DFT results

formula & space group & system & method & E_form [eV atom⁻¹] \\
\hline
Sc7Pt2Te2 & Imm2 & - & r2SCAN+rVV10 & -1.06 \\
KGaH₄P₄O₁₄ & P1̄ & - & r2SCAN+rVV10 & -2.09 \\
Pt₆₄B & Fm3̄m & ISPIN = 1 & DFT (r2SCAN) & 0.00 \\
ZnAlSbTe & R3m & - & DFT (r2SCAN) & -0.41 \\
Sc4SeS3 & Cmmm & - & DFT (LDA) & -2.02 \\
ordered InAs₀.₅P₀.₅ & P4̄m2 & - & r2SCANh & -0.41 \\
InSbTe4 & Cmc21 & - & r2SCAN+rVV10 & -0.12 \\
Mg₁₆Sn₁₆BiP₃₁ & C2 & - & r2SCANh & -0.41 \\
Sc₂MoO₆ & P4₂/mnm & - & hybrid DFT (HSE06) & -2.89 \\
Hf₂(CN₂)N₂ & P3̄m1 & - & hybrid DFT (HSE06) & -1.17 \\
HfSn₇O₁₆ & Immm & - & r2SCANh & -2.10 \\
Sb₄AsTe₇ & P3̄m1 & - & r2SCAN+rVV10 & -0.06 \\